Calculated properties

crystal  space group  theory  result
Ru2CuAl9  No. 164  HSE06  elastic stiffness coefficient c33 215.2 GPa; elastic stiffness coefficient c44 63.85 GPa; ν (Hill average) 0.287; longitudinal sound speed in the polycrystalline material 6.865 km s⁻¹; transverse sound velocity v_t of the polycrystalline aggregate 3.753 km s⁻¹; Debye temperature derived from elastic moduli 513.1 K
ReTiMoS6  No. 156  rVV10  elastic stiffness coefficient c33 59.01 GPa; elastic stiffness coefficient c44 15.59 GPa; largest single-site spin moment (m_max) 0.279 μ_B; ν (Hill average) 0.292
SrCa2LaNi  No. 123  PBEsol  elastic stiffness coefficient c33 66.13 GPa; elastic stiffness coefficient c44 19.12 GPa; ν (Hill average) 0.252; longitudinal sound speed in the polycrystalline material 3.856 km s⁻¹; transverse sound velocity v_t of the polycrystalline aggregate 2.221 km s⁻¹; Debye temperature derived from elastic moduli 225.2 K
Sr2BN2H  No. 166  PBEsol  elastic stiffness coefficient c33 45.15 GPa; elastic stiffness coefficient c44 10.73 GPa; ν (Hill average) 0.344; longitudinal sound speed in the polycrystalline material 4.257 km s⁻¹; transverse sound velocity v_t of the polycrystalline aggregate 2.074 km s⁻¹; Debye temperature derived from elastic moduli 264.1 K
Zr4IrGa  No. 97  PBEsol  elastic stiffness coefficient c33 173.0 GPa; elastic stiffness coefficient c44 51.26 GPa; intraband plasma frequency ω_p (isotropic average) 2.931 eV; ω_p (basal plane) 1.979 eV; unscreened plasma frequency along c 4.236 eV; direction-averaged ρλ 18.03 10⁻¹⁶ Ω m²
ordered Sn0.2Ge0.8  No. 160  PBEsol  elastic stiffness coefficient c33 122.2 GPa; elastic stiffness coefficient c44 33.54 GPa; ν (Hill average) 0.248; H_V (empirical estimate) 5.449 GPa; longitudinal sound speed in the polycrystalline material 4.466 km s⁻¹; transverse sound velocity v_t of the polycrystalline aggregate 2.585 km s⁻¹
SrSc2HfO6  No. 164  PBEsol  elastic stiffness coefficient c33 256.8 GPa; elastic stiffness coefficient c44 48.65 GPa; ν (Hill average) 0.348; longitudinal sound speed in the polycrystalline material 6.253 km s⁻¹; transverse sound velocity v_t of the polycrystalline aggregate 3.018 km s⁻¹; Debye temperature derived from elastic moduli 425.6 K
TiNbMo6  No. 123  PBEsol  elastic stiffness coefficient c33 437.9 GPa; elastic stiffness coefficient c44 80.20 GPa; ν (Hill average) 0.320; longitudinal sound speed in the polycrystalline material 6.314 km s⁻¹; transverse sound velocity v_t of the polycrystalline aggregate 3.250 km s⁻¹; Debye temperature derived from elastic moduli 434.5 K
TiTeH2  No. 166  rVV10  elastic stiffness coefficient c33 56.84 GPa; elastic stiffness coefficient c44 3.95 GPa; ν (Hill average) 0.324
Ba2Mg3Ag  No. 166  PBEsol  elastic stiffness coefficient c33 35.50 GPa; elastic stiffness coefficient c44 13.81 GPa; intraband plasma frequency ω_p (isotropic average) 3.250 eV; ω_p (basal plane) 3.109 eV; unscreened plasma frequency along c 3.515 eV; direction-averaged ρλ 17.47 10⁻¹⁶ Ω m²
Ti3W5  No. 119  PBEsol  elastic stiffness coefficient c33 342.7 GPa; elastic stiffness coefficient c44 62.68 GPa; ν (Hill average) 0.362; longitudinal sound speed in the polycrystalline material 4.831 km s⁻¹; transverse sound velocity v_t of the polycrystalline aggregate 2.247 km s⁻¹; Debye temperature derived from elastic moduli 301.6 K
Hf3C2N  No. 164  HSE06  elastic stiffness coefficient c33 520.8 GPa; elastic stiffness coefficient c44 205.9 GPa; ν (Hill average) 0.187; longitudinal sound speed in the polycrystalline material 6.388 km s⁻¹; transverse sound velocity v_t of the polycrystalline aggregate 3.963 km s⁻¹; Debye temperature derived from elastic moduli 564.8 K
Zr2N2O  No. 139  r²SCAN  elastic stiffness coefficient c33 275.8 GPa; elastic stiffness coefficient c44 18.21 GPa; ν (Hill average) 0.382; longitudinal sound speed in the polycrystalline material 7.073 km s⁻¹; transverse sound velocity v_t of the polycrystalline aggregate 3.089 km s⁻¹; Debye temperature derived from elastic moduli 397.6 K
Ag2CuGeTe4  No. 121  PBEsol  elastic stiffness coefficient c33 73.16 GPa; elastic stiffness coefficient c44 21.37 GPa; ν (Hill average) 0.381; longitudinal sound speed in the polycrystalline material 3.379 km s⁻¹; transverse sound velocity v_t of the polycrystalline aggregate 1.481 km s⁻¹; Debye temperature derived from elastic moduli 163.1 K
BaAu2Cu3  No. 191  PBEsol  elastic stiffness coefficient c33 178.6 GPa; elastic stiffness coefficient c44 35.61 GPa; intraband plasma frequency ω_p (isotropic average) 5.329 eV; ω_p (basal plane) 4.372 eV; unscreened plasma frequency along c 6.853 eV; direction-averaged ρλ 12.85 10⁻¹⁶ Ω m²
ScRu2GeP  No. 107  HSE06  elastic stiffness coefficient c33 300.8 GPa; elastic stiffness coefficient c44 64.96 GPa; ν (Hill average) 0.298; longitudinal sound speed in the polycrystalline material 6.350 km s⁻¹; transverse sound velocity v_t of the polycrystalline aggregate 3.407 km s⁻¹; Debye temperature derived from elastic moduli 454.0 K
CsCo2P2  I4/mmm  HSE06  elastic stiffness coefficient c33 88.35 GPa; elastic stiffness coefficient c44 34.85 GPa; ν (Hill average) 0.194; longitudinal sound speed in the polycrystalline material 4.972 km s⁻¹; transverse sound velocity v_t of the polycrystalline aggregate 3.063 km s⁻¹; Debye temperature derived from elastic moduli 375.6 K
NbTi5C6  No. 164  PBEsol  elastic stiffness coefficient c33 505.9 GPa; elastic stiffness coefficient c44 203.7 GPa; ν (Hill average) 0.213; longitudinal sound speed in the polycrystalline material 9.840 km s⁻¹; transverse sound velocity v_t of the polycrystalline aggregate 5.942 km s⁻¹; Debye temperature derived from elastic moduli 904.9 K
MgZnSe2  I-42d  BEEF-vdW  elastic stiffness coefficient c33 64.91 GPa; elastic stiffness coefficient c44 29.32 GPa; ν (Hill average) 0.314; longitudinal sound speed in the polycrystalline material 4.365 km s⁻¹; transverse sound velocity v_t of the polycrystalline aggregate 2.273 km s⁻¹; Debye temperature derived from elastic moduli 256.9 K
LaSF  P-6m2  PBEsol  elastic stiffness coefficient c33 152.1 GPa; elastic stiffness coefficient c44 35.82 GPa; ν (Hill average) 0.302; longitudinal sound speed in the polycrystalline material 5.315 km s⁻¹; transverse sound velocity v_t of the polycrystalline aggregate 2.833 km s⁻¹; Debye temperature derived from elastic moduli 351.9 K
LiCu2VSe4  No. 111  HISS+SOC  elastic stiffness coefficient c33 34.08 GPa; elastic stiffness coefficient c44 5.15 GPa; ν (Hill average) 0.275
ordered Ta0.5Nb0.5S0.5Se1.5  No. 156  rVV10  elastic stiffness coefficient c33 53.66 GPa; elastic stiffness coefficient c44 5.40 GPa; ν (Hill average) 0.311
Sc2Zr2Cd  No. 139  PBEsol  elastic stiffness coefficient c33 107.1 GPa; elastic stiffness coefficient c44 55.98 GPa; intraband plasma frequency ω_p (isotropic average) 3.263 eV; ω_p (basal plane) 3.638 eV; unscreened plasma frequency along c 2.337 eV; direction-averaged ρλ 15.81 10⁻¹⁶ Ω m²
PtNiCuAl3  No. 156  PBEsol  elastic stiffness coefficient c33 307.4 GPa; elastic stiffness coefficient c44 53.76 GPa; intraband plasma frequency ω_p (isotropic average) 6.002 eV; ω_p (basal plane) 6.417 eV; unscreened plasma frequency along c 5.071 eV; direction-averaged ρλ 12.07 10⁻¹⁶ Ω m²